Simulation summary

Calculations on the gas-phase reaction ZrI4 + HF → ZrFI3 + HI with PBE0-D3(BJ) (remark: not checked against measurements) yield a heat of reaction at 298 K (ΔH, negative if exothermic) of -22.4 kJ mol⁻¹ and a reaction entropy at a temperature of 298 K and a pressure of 1 bar of 24 J/(mol K).

Calculations on Ge on Ti's site in rock-salt TiC (Fm-3m) with r²SCAN (remark: not checked against measurements) yield an elastic dipole P, with P$_{ij}$ = P δ$_{ij}$ (positive for expansion of the host) of 0.7 eV.

Calculations on the gas-phase reaction Pt(iPrCp)2 → Pt(iPrCp) + iPrCp with ωB97M-V//PBE0-D3(BJ) (remark: not checked against measurements) yield a bond dissociation enthalpy at 298 K of 343.1 kJ mol⁻¹, a Δ$_{r}$G (298 K, 1 bar) of 273 kJ mol⁻¹, a Δ$_{r}$G (500 K, 1 bar) of 224 kJ mol⁻¹ and a Δ$_{r}$G (700 K, 1 bar) of 176 kJ mol⁻¹.

Calculations on the HCHO adsorbate on Co(0001) with r2SCAN+rVV10//rev-vdW-DF2 (remark: the same calculation in rev-vdW-DF2 missed its lab check) yield a binding energy to the surface (negative if bound) of -1.34 eV and a formation energy relative to CH$_{4}$(g), H$_{2}$O(g) and H$_{2}$(g) of 1.27 eV.